We ran rev-vdW-DF2 on RhCl adsorbed on Rh(111) precovered with 4.0 I per nm² (1.01 nm² cell) and found that its shortest bond from adsorbate Rh to surface Rh is 2.56 Å, its closest Cl(ads)–Rh(surf) contact is 2.43 Å and its Rh–Cl bond length in the adsorbate is 2.36 Å.